Task: estimate the HSE result for a Pd-for-Al substitution in α-Al2O3 (in the q = +1 charge state).
Answer: distance from Pd to O (the 3 nearest O) 1.96 Å, stretching force constant between Pd and O (the 3 nearest O) 14.2 eV/Å², distance from Pd to O (the 4th to 6th nearest O) 1.97 Å and stretching force constant between Pd and O (the 4th to 6th nearest O) 13.1 eV/Å²